Computed values

compound & space group & case & theory & remark & result \\
\hline
Pd$_{11}$SiIn$_4$ & C2, monoclinic & two widely spaced dopants & r2SCAN & - & shortest Si···Si pair distance d$_{min}$ 5.026 Å \\
CuPd$_5$As & P4/mmm, tetragonal & neutral Pd monovacancy (11-fold site), 28-atom cell, chemical potentials of the pure elements & r2SCAN+SOC & doubtful: it includes the strain energy of another functional's geometry & formation energy E$_f$ 1.12 eV \\
ZnBeMgTe$_3$(11-20) & P3m1, trigonal & 4.2 Å slab & HSE06 & - & electron affinity (EA) 3.21 eV \\
Mg5Zn3O8 & P3m1 & neutral O vacancy (site 1 of 8), 48-atom cell, from the pure elements & HSE06 & doubtful: it includes the strain energy of another functional's geometry & formation energy E$_f$ 4.53 eV \\